Formula  Symmetry  Case  Method  Calculated band gap [eV]
BaCaMg4P4  P2/m  on the lattice of BaCaMg4As4  HSE06  1.96